[DFT (PBEsol)] Bi4O4TeSe (Cmmm), +1% uniaxial strain along [010] (remark: doubtful: the gap is so narrow that the bands may be crossed or inverted): calculated energy band gap = 0.12 eV